Calculated properties

* orthorhombic Zn3Co3As2 (space group Pmm2): DFT-PBEsol electronic density of states near the Fermi level (within about 0.2 eV) 0.601 states/eV per atom
* La2NiLiSb4 (space group P-4m2), -2% biaxial strain in the (100) plane: DFT-PBE electronic density of states near the Fermi level (within about 0.2 eV) 0.405 states/eV per atom, strain energy per atom 7.374 meV per atom, half-trace of the in-plane stress tensor (compression negative) -2.402 GPa
* AgInCuSn (space group Pm), -2% uniaxial strain along [001]: DFT (LDA) electronic density of states near the Fermi level (within about 0.2 eV) 0.345 states/eV per atom
* tetragonal IrLaSi3 (space group I4mm): DFT-PBEsol electronic density of states near the Fermi level (within about 0.2 eV) 0.323 states/eV per atom
* tetragonal TaHfPb2O6 (space group P4/mmm): DFT (LDA) electronic density of states near the Fermi level (within about 0.2 eV) 0.351 states/eV per atom
* Al4AsSb3 (space group Cmmm): PW91 electronic density of states near the Fermi level (within about 0.2 eV) 0.460 states/eV per atom
* orthorhombic PdPtGe2 (space group Pmc2_1), uniaxial strain ε = +3% along [001]: optB88-vdW electronic density of states near the Fermi level (within about 0.2 eV) 0.269 states/eV per atom
* CuAlO2 (space group P4mm): DFT (LDA) electronic density of states near the Fermi level (within about 0.2 eV) 0.282 states/eV per atom, average electron speed at the Fermi level 1.770 10⁵ m/s
* CsCl-type CoSi (space group Pm-3m), +2.4% biaxial strain parallel to (111): DFT (LDA) electronic density of states near the Fermi level (within about 0.2 eV) 0.872 states/eV per atom, average electron speed at the Fermi level 2.493 10⁵ m/s, spin polarization ratio near the Fermi energy -54.43 %, largest atomic spin magnetic moment 0.481 μ_B, strain energy per atom 11.50 meV per atom, half-trace of the in-plane stress tensor (compression negative) 7.464 GPa
* HfMoS4 (space group P-6m2): DFT-PBEsol (remark: doubtful) electronic density of states near the Fermi level (within about 0.2 eV) 0.143 states/eV per atom
* CaF2-type CoSi2: DFT-PBE electronic density of states near the Fermi level (within about 0.2 eV) 0.349 states/eV per atom, average electron speed at the Fermi level 7.429 10⁵ m/s
* monoclinic SnCuIn2 (space group C2/m), P = 0.5 GPa: DFT (LDA) electronic density of states near the Fermi level (within about 0.2 eV) 0.390 states/eV per atom, average electron speed at the Fermi level 11.08 10⁵ m/s
* tetragonal PtRhW6 (space group P4/mmm), +1% biaxial strain parallel to (001): DFT (LDA) electronic density of states near the Fermi level (within about 0.2 eV) 0.912 states/eV per atom
* hexagonal Cs3Sb (space group P6_3/mmc): WC (remark: doubtful) electronic density of states near the Fermi level (within about 0.2 eV) 0.080 states/eV per atom
* hexagonal VBaSe3, -3% biaxial strain parallel to (0001): DFT-PBE electronic density of states near the Fermi level (within about 0.2 eV) 0.607 states/eV per atom, spin polarization ratio near the Fermi energy 62.84 %, largest atomic spin magnetic moment 1.269 μ_B, strain energy per atom 12.43 meV per atom, half-trace of the in-plane stress tensor (compression negative) -2.724 GPa
* rhombohedral GaScP2 (space group R-3m): PW91 electronic density of states near the Fermi level (within about 0.2 eV) 0.316 states/eV per atom, average electron speed at the Fermi level 4.820 10⁵ m/s
* rhombohedral NbTaCN (space group R3m), +2% biaxial strain parallel to (10-10): DFT-PBE electronic density of states near the Fermi level (within about 0.2 eV) 0.297 states/eV per atom, average electron speed at the Fermi level 7.618 10⁵ m/s, strain energy per atom 15.18 meV per atom, half-trace of the in-plane stress tensor (compression negative) 10.53 GPa
* monoclinic Si4C3Ge (space group Pm), -1% biaxial strain parallel to (001): DFT-PBEsol electronic density of states near the Fermi level (within about 0.2 eV) 0.126 states/eV per atom, strain energy per atom 2.051 meV per atom, half-trace of the in-plane stress tensor (compression negative) -2.656 GPa
* SnGe5 (space group P3m1), at 3 GPa: DFT (LDA) electronic density of states near the Fermi level (within about 0.2 eV) 0.062 states/eV per atom
* tetragonal AlRuLa2O6 (space group I4/m), -1% biaxial strain parallel to (001): DFT (LDA) electronic density of states near the Fermi level (within about 0.2 eV) 0.460 states/eV per atom, spin polarization ratio near the Fermi energy -70.77 %, largest atomic spin magnetic moment 0.697 μ_B
* tetragonal Ga2FeS4 (space group P-42m): DFT-PBEsol (remark: not the ground state) electronic density of states near the Fermi level (within about 0.2 eV) 0.279 states/eV per atom, spin polarization ratio near the Fermi energy -99.98 %, largest atomic spin magnetic moment 3.006 μ_B
* tetragonal Pb2TiBeSr (space group P4/nmm), constrained to the CaBeTiPb2 lattice: DFT-PBEsol electronic density of states near the Fermi level (within about 0.2 eV) 0.620 states/eV per atom, spin polarization ratio near the Fermi energy -20.60 %, largest atomic spin magnetic moment 0.822 μ_B
* trigonal Al3NiRhIr (space group P3m1): vdW-DF-cx electronic density of states near the Fermi level (within about 0.2 eV) 0.538 states/eV per atom
* tetragonal FeLi2Te2 (space group P-4m2): DFT-PBE (remark: not the ground state; doubtful) electronic density of states near the Fermi level (within about 0.2 eV) 0.833 states/eV per atom
* TaWTe4, 2D form, biaxially strained in plane by -1.5%: RPBE electronic density of states near the Fermi level (within about 0.2 eV) 0.244 states/eV per atom
* rhombohedral FeRuBi2O6 (space group R3), -1.5% biaxial strain parallel to (0001): DFT-PBE electronic density of states near the Fermi level (within about 0.2 eV) 0.711 states/eV per atom, largest atomic spin magnetic moment 3.677 μ_B, strain energy per atom 3.977 meV per atom, half-trace of the in-plane stress tensor (compression negative) -3.253 GPa
* orthorhombic GaBAsSb (space group Pmm2), uniaxial strain ε = -1.5% along [100]: r²SCAN+D4 electronic density of states near the Fermi level (within about 0.2 eV) 0.047 states/eV per atom
* Mn2PBiS6, 2D form: DFT (LDA) electronic density of states near the Fermi level (within about 0.2 eV) 0.695 states/eV per atom, spin polarization ratio near the Fermi energy 21.76 %, largest atomic spin magnetic moment 3.370 μ_B
* CoPtCu (space group I4mm): DFT-PBEsol electronic density of states near the Fermi level (within about 0.2 eV) 0.919 states/eV per atom, average electron speed at the Fermi level 3.295 10⁵ m/s, spin polarization ratio near the Fermi energy -62.06 %, largest atomic spin magnetic moment 1.923 μ_B
* CrB-type AlHf (space group Cmcm), P = 10 GPa: WC electronic density of states near the Fermi level (within about 0.2 eV) 0.535 states/eV per atom, average electron speed at the Fermi level 4.854 10⁵ m/s
* orthorhombic IrCo3 (space group Pmm2): DFT-PBE electronic density of states near the Fermi level (within about 0.2 eV) 1.118 states/eV per atom, spin polarization ratio near the Fermi energy -19.46 %, largest atomic spin magnetic moment 1.779 μ_B
* trigonal Tl2PbC2 (space group P-3m1): DFT-r2SCAN electronic density of states near the Fermi level (within about 0.2 eV) 0.662 states/eV per atom